Simulation summary

We ran r2SCAN+rVV10 on a surface Ru atom (bonded to 9 Ru, and to N of the adsorbate; 1.2 Å below the adsorbate-free surface's top heavy atom) beside the adsorbed product of the step N2H4 → NHNH2* + H* (N2H4 dissociates at a bond to H) on Ru(0001), with a quarter layer of O in hcp hollows (2×2) (coverage 0.99 per nm²) (remark: the product may have lower forms) and found that its smallest bonded Ru–Ru distance is 2.57 Å, its longest Ru–Ru bond is 2.72 Å and its Ru–N(ads) bond length is 2.19 Å.